1. monoclinic zirconium oxide in P2_1/c, No. 14, substitutional Hf on the Zr site complexed with substitutional Y on the Zr site, charge +1, spin 1, about C1 symmetry, nucleus: Zr with 7 O at 2.09 to 2.18 Å, 2.18 Å from the atom with the most spin: DD-PBE0 on HSE06 geometries (remark: the isotropic part is numerically unsure by about 3 MHz; the isotropic part lacks core polarization) ⁹¹Zr isotropic hyperfine coupling constant 12.0 MHz